Computed values

r²SCAN run on rhombohedral Ni2PdPtTe6 in R3 finished: electrons per atom (filled shells, Ni 3d) = 8.9, band centre from the Fermi level (filled shells, Ni 3d) = -2.14 eV, electrons per atom (filled shells, Pd 4d) = 9.2, band centre from the Fermi level (filled shells, Pd 4d) = -3.68 eV, electrons per atom (filled shells, Pt 5d) = 8.9, band centre from the Fermi level (filled shells, Pt 5d) = -4.08 eV
r²SCAN run on Cs3O(NO2) in I4cm finished: electrons per atom (filled shells, Cs 5p) = 5.9, band centre from the valence band top (filled shells, Cs 5p) = -9.29 eV, electrons per atom (filled shells, N 2p) = 2.5, band centre from the valence band top (filled shells, N 2p) = -8.75 eV, electrons per atom (filled shells, O 2p) = 4.6, band centre from the valence band top (filled shells, O 2p) = -3.90 eV
r²SCAN run on cubic La6Al2CO in Fm-3m finished: electrons per atom (filled shells, C 2p) = 3.0, band centre from the Fermi level (filled shells, C 2p) = -1.79 eV, electrons per atom (filled shells, O 2p) = 4.7, band centre from the Fermi level (filled shells, O 2p) = -5.02 eV
r²SCAN run on tetragonal Cu2PdGeSe4 in I-42m finished: electrons per atom (filled shells, Ge 4p) = 2.2, electrons per atom (filled shells, Se 4p) = 4.5, band centre from the Fermi level (filled shells, Se 4p) = -3.84 eV
r2SCAN+rVV10 run on C17H18FeO in P1 finished: electrons per atom (filled shells, O 2p) = 4.6, band centre from the valence band top (filled shells, O 2p) = -4.38 eV
r²SCAN run on SrPtZn2 in R-3m finished: electrons per atom (filled shells, Pt 5d) = 9.4, band centre from the Fermi level (filled shells, Pt 5d) = -3.20 eV, electrons per atom (filled shells, Zn 3d) = 10, band centre from the Fermi level (filled shells, Zn 3d) = -7.45 eV
r²SCAN run on trigonal HfTa3Cr8 in P3m1 finished: electrons per atom (filled shells, Hf 5d) = 3.1, band centre from the Fermi level (filled shells, Hf 5d) = -2.22 eV, electrons per atom (filled shells, Ta 5d) = 3.9, band centre from the Fermi level (filled shells, Ta 5d) = -2.35 eV, electrons per atom (filled shells, Cr 3d) = 5.2, band centre from the Fermi level (filled shells, Cr 3d) = -2.02 eV
r²SCAN run on hexagonal Zr6SnO2F22 in P63mc finished: electrons per atom (filled shells, Zr 4d) = 1.5, band centre from the valence band top (filled shells, Zr 4d) = -4.25 eV, electrons per atom (filled shells, Sn 5s) = 1.9, band centre from the valence band top (filled shells, Sn 5s) = -2.54 eV, electrons per atom (filled shells, Sn 5p) = 0.6, band centre from the valence band top (filled shells, Sn 5p) = -3.53 eV
r²SCAN run on tetragonal Sr2Ga3Al4Sn in P-4m2 finished: electrons per atom (filled shells, Sn 5s) = 1.3, band centre from the Fermi level (filled shells, Sn 5s) = -7.91 eV, electrons per atom (filled shells, Sn 5p) = 2.8, band centre from the Fermi level (filled shells, Sn 5p) = -3.74 eV
r2SCAN+U+rVV10 run on monoclinic Rb2FeI4 in P21 finished: electrons per atom (filled shells, Rb 4p) = 6.0, band centre from the valence band top (filled shells, Rb 4p) = -10.13 eV, electrons per atom (filled shells, Fe 3d) = 6.3, band centre from the valence band top (filled shells, Fe 3d) = -3.84 eV, electrons per atom (filled shells, I 5p) = 5.6, band centre from the valence band top (filled shells, I 5p) = -1.36 eV
r²SCAN run on orthorhombic Pt3Pb2Se2 in Cmcm finished: electrons per atom (filled shells, Pt 5d) = 8.9, band centre from the Fermi level (filled shells, Pt 5d) = -3.15 eV, electrons per atom (filled shells, Pb 6s) = 1.9, band centre from the Fermi level (filled shells, Pb 6s) = -8.27 eV, electrons per atom (filled shells, Pb 6p) = 2.0, band centre from the Fermi level (filled shells, Pb 6p) = -3.47 eV
r²SCAN run on hexagonal Th2ScB6C3 in P6/mmm finished: electrons per atom (filled shells, B 2p) = 2.4, band centre from the Fermi level (filled shells, B 2p) = -4.78 eV, electrons per atom (filled shells, C 2p) = 3.2, band centre from the Fermi level (filled shells, C 2p) = -4.83 eV
r²SCAN run on PrAuAl in Pnma finished: electrons per atom (filled shells, Pr 5d) = 2.3, band centre from the Fermi level (filled shells, Pr 5d) = -2.24 eV, electrons per atom (filled shells, Au 5d) = 9.5, band centre from the Fermi level (filled shells, Au 5d) = -5.13 eV, electrons per atom (filled shells, Al 3p) = 2.4, band centre from the Fermi level (filled shells, Al 3p) = -2.33 eV
r²SCAN run on LaCuGaAl in R3m finished: electrons per atom (filled shells, La 5d) = 2.1, band centre from the Fermi level (filled shells, La 5d) = -1.62 eV, electrons per atom (filled shells, La 4f) = 0.1, band centre from the Fermi level (filled shells, La 4f) = -1.24 eV, electrons per atom (filled shells, Cu 3d) = 9.7, band centre from the Fermi level (filled shells, Cu 3d) = -3.44 eV
r²SCAN run on monoclinic Rb2SrP2O6 in C2/m finished: electrons per atom (filled shells, Rb 4p) = 6.0, band centre from the valence band top (filled shells, Rb 4p) = -9.38 eV, electrons per atom (filled shells, P 3p) = 1.5, band centre from the valence band top (filled shells, P 3p) = -5.09 eV, electrons per atom (filled shells, O 2p) = 5.1, band centre from the valence band top (filled shells, O 2p) = -2.72 eV
r²SCAN run on La10Al4Ge11 in C2/m finished: electrons per atom (filled shells, Ge 4s) = 1.4, band centre from the Fermi level (filled shells, Ge 4s) = -8.17 eV, electrons per atom (filled shells, Ge 4p) = 2.8, band centre from the Fermi level (filled shells, Ge 4p) = -2.33 eV
r²SCAN run on tetragonal Mg2Rh5SnB2 in P4/mbm finished: electrons per atom (filled shells, Rh 4d) = 8.4, band centre from the Fermi level (filled shells, Rh 4d) = -3.03 eV, electrons per atom (filled shells, Sn 5s) = 1.3, band centre from the Fermi level (filled shells, Sn 5s) = -8.85 eV, electrons per atom (filled shells, Sn 5p) = 2.8, band centre from the Fermi level (filled shells, Sn 5p) = -4.28 eV
r²SCAN run on Y2Sc2BiP in I4mm finished: electrons per atom (filled shells, Bi 6p) = 3.8, band centre from the Fermi level (filled shells, Bi 6p) = -3.14 eV, electrons per atom (filled shells, P 3p) = 4.0, band centre from the Fermi level (filled shells, P 3p) = -3.57 eV
r²SCAN run on hexagonal Y3Mg3RhPtCu in P-6 finished: electrons per atom (filled shells, Cu 3d) = 9.8, band centre from the Fermi level (filled shells, Cu 3d) = -3.28 eV
r²SCAN run on orthorhombic Zr6TiAl5 in Immm finished: electrons per atom (filled shells, Zr 4d) = 3.2, band centre from the Fermi level (filled shells, Zr 4d) = -1.69 eV, electrons per atom (filled shells, Ti 3d) = 2.8, band centre from the Fermi level (filled shells, Ti 3d) = -1.14 eV, electrons per atom (filled shells, Al 3p) = 2.3, band centre from the Fermi level (filled shells, Al 3p) = -2.51 eV
r²SCAN run on tetragonal BaPd4Si2 in P42/mnm finished: electrons per atom (filled shells, Ba 5p) = 5.9, band centre from the Fermi level (filled shells, Ba 5p) = -13.14 eV, electrons per atom (filled shells, Pd 4d) = 9.3, band centre from the Fermi level (filled shells, Pd 4d) = -3.26 eV, electrons per atom (filled shells, Si 3p) = 2.9, band centre from the Fermi level (filled shells, Si 3p) = -3.42 eV
r2SCAN+rVV10 run on Bi7Sb5 in Cm finished: electrons per atom (filled shells, Sb 5p) = 3.3, band centre from the Fermi level (filled shells, Sb 5p) = -2.74 eV
r²SCAN run on tetragonal CeMg2Ag4 in I4/mmm finished: electrons per atom (filled shells, Ce 5d) = 2.5, band centre from the Fermi level (filled shells, Ce 5d) = -2.22 eV, electrons per atom (filled shells, Ce 4f) = 1.2, band centre from the Fermi level (filled shells, Ce 4f) = -0.51 eV, electrons per atom (filled shells, Ag 4d) = 9.8, band centre from the Fermi level (filled shells, Ag 4d) = -5.15 eV
r²SCAN run on orthorhombic LuRhAl in Pnma finished: electrons per atom (filled shells, Lu 5d) = 2.0, band centre from the Fermi level (filled shells, Lu 5d) = -2.71 eV, electrons per atom (filled shells, Lu 4f) = 14, band centre from the Fermi level (filled shells, Lu 4f) = -4.75 eV, electrons per atom (filled shells, Rh 4d) = 8.5, band centre from the Fermi level (filled shells, Rh 4d) = -2.75 eV